Computed values

With RPBE on rescaled r2SCAN geometries, we obtain for interstitial F diffusion in cubic cobalt disilicide (space group Fm-3m) (remark: not checked against measurements; reaching this path from the most stable site may cost more) a classical energy barrier to three-dimensional migration (no ZPE) of 1.39 eV and a 3D diffusion barrier with r2SCAN zero-point correction of 1.39 eV.